DFT results

Ba2Ag2S2Se (space group C2/m), +3% biaxial strain in the (001) plane by N12 => energy relative to the unstrained structure 11.51 meV atom⁻¹, average of the two in-plane principal stresses (tension taken as positive) 2.237 GPa
In2Ga2BAs5 (space group I-4m2), +4.5% uniaxial strain along [110] by GFN1-xTB (tight binding) => energy relative to the unstrained structure 6.185 meV atom⁻¹, tension-positive uniaxial stress 2.133 GPa
SbS2 (space group C2/m, no. 12), +1% biaxial strain parallel to (001), zero out-of-plane strain by r2SCAN+rVV10+SOC => energy relative to the unstrained structure 1.451 meV atom⁻¹, average of the two in-plane principal stresses (tension taken as positive) 0.971 GPa
CoGe2 (space group Cmce), -1.5% biaxial strain in the (001) plane by PET-OMat-S (machine-learned potential) => energy relative to the unstrained structure 4.519 meV atom⁻¹, average of the two in-plane principal stresses (tension taken as positive) -3.436 GPa
Cd2OTe (space group I-42d), +3% biaxial strain in the (001) plane, other dimensions held by PET-OMat-S (machine-learned potential) => energy relative to the unstrained structure 15.13 meV atom⁻¹, average of the two in-plane principal stresses (tension taken as positive) 3.042 GPa
AlIn2N3 (space group P-3m1, no. 164), +2.4% biaxial strain parallel to (0001), zero out-of-plane strain by PBEsol => energy relative to the unstrained structure 18.42 meV atom⁻¹, average of the two in-plane principal stresses (tension taken as positive) 10.72 GPa
PdRuTi4 (space group P4/mmm, no. 123), (001) in-plane biaxial strain of -3% by MS-PBEl => energy relative to the unstrained structure 23.88 meV atom⁻¹, average of the two in-plane principal stresses (tension taken as positive) -6.558 GPa
Rb2K2BeAsP (space group R3m), -3% uniaxial strain along [11-20], other dimensions held by PET-OMat-S (machine-learned potential) => energy relative to the unstrained structure 2.916 meV atom⁻¹, tension-positive uniaxial stress -0.873 GPa
HfO2 (space group Pca21), +1% biaxial strain in the (100) plane by r2SCAN => energy relative to the unstrained structure 3.229 meV atom⁻¹, average of the two in-plane principal stresses (tension taken as positive) 4.631 GPa
AlGa5N6 (space group Cmmm, no. 65), (001) in-plane biaxial strain of -2% by r2SCAN => energy relative to the unstrained structure 9.732 meV atom⁻¹, average of the two in-plane principal stresses (tension taken as positive) -8.878 GPa
SiSn (space group P-6m2), +1% biaxial strain in the (0001) plane by WC => energy relative to the unstrained structure 2.377 meV atom⁻¹, average of the two in-plane principal stresses (tension taken as positive) 1.373 GPa
Sr5MgO6 (space group C2/m), +3% biaxial strain in the (100) plane by rigid-ion Morse (force field) => energy relative to the unstrained structure 10.62 meV atom⁻¹, average of the two in-plane principal stresses (tension taken as positive) 3.464 GPa
2H-AlP, (0001) in-plane biaxial strain of -1% by GFN1-xTB (tight binding) => energy relative to the unstrained structure 2.124 meV atom⁻¹, average of the two in-plane principal stresses (tension taken as positive) -1.621 GPa
RhZnScO4 (space group Imma, no. 74), (100) in-plane biaxial strain of +0.75% by r2SCAN => energy relative to the unstrained structure 1.034 meV atom⁻¹, average of the two in-plane principal stresses (tension taken as positive) 1.943 GPa
MgGeN2 (space group R-3m, no. 166), uniaxial [11-20] strain of -1% by PBEsol => energy relative to the unstrained structure 1.212 meV atom⁻¹, tension-positive uniaxial stress -4.200 GPa
2H-AlCuO2 (space group P63/mmc, no. 194), (11-20) in-plane biaxial strain of -3.6% by WC => energy relative to the unstrained structure 42.78 meV atom⁻¹, average of the two in-plane principal stresses (tension taken as positive) -20.07 GPa
MgCdSSe (space group R3m, no. 160), (0001) in-plane biaxial strain of +1.5% by LDA => energy relative to the unstrained structure 3.307 meV atom⁻¹, average of the two in-plane principal stresses (tension taken as positive) 1.441 GPa
Hg2CuBS4 (space group I-4, no. 82), uniaxial [100] strain of +1.5% by r2SCAN => energy relative to the unstrained structure 0.789 meV atom⁻¹, tension-positive uniaxial stress 0.888 GPa
zinc blende ZnS, applied [110]–[001] shear of +1.5% by PBEsol => energy relative to the unstrained structure 0.663 meV atom⁻¹, shear stress 0.734 GPa
In5As4Sb (space group R3m, no. 160), +1.5% uniaxial deformation along [11-20], cell otherwise fixed by PET-MAD-S 1.6 (machine-learned potential) => energy relative to the unstrained structure 1.760 meV atom⁻¹, tension-positive uniaxial stress 1.285 GPa
SnZnSb2 (space group I-42d, no. 122), +1.5% biaxial strain parallel to (110), zero out-of-plane strain by PBEsol => energy relative to the unstrained structure 4.678 meV atom⁻¹, average of the two in-plane principal stresses (tension taken as positive) 1.576 GPa
ZnPd4La (space group Cmmm, no. 65), -4.5% biaxial strain parallel to (100), zero out-of-plane strain by PET-OMat-S (machine-learned potential) => energy relative to the unstrained structure 73.29 meV atom⁻¹, average of the two in-plane principal stresses (tension taken as positive) -15.89 GPa
SnGe4SSe4 (space group R3m, no. 160), -3% uniaxial deformation along [0001], cell otherwise fixed by r2SCAN => energy relative to the unstrained structure 1.802 meV atom⁻¹, tension-positive uniaxial stress -0.883 GPa
ZnCdSi2As4 (space group I-4, no. 82), (100) in-plane biaxial strain of +1% by PBEsol => energy relative to the unstrained structure 1.446 meV atom⁻¹, average of the two in-plane principal stresses (tension taken as positive) 1.021 GPa